First-principles data

r²SCAN+rVV10 gives CsCl-type LaTl (Pm-3m) a crystal density of 9.24 g/cm3, a cohesive energy (E_coh) of 3.84 eV/atom and a D(EF) of 0.716 per eV per atom.
DFT-r2SCAN predicts that the (331) facet of cubic FeN (F4̄3m) (remark: may be polar) has a specific surface energy of 1.75 J/m2.
DFT-r2SCAN gives a neutral Ni vacancy in Ni3Ga (Pm-3m) (Ni-rich) a defect formation enthalpy ΔHf of 1.49 eV.
r²SCAN+rVV10 gives tetragonal InBa₂O₃F (P4/nmm) an E_form of -2.88 eV/atom.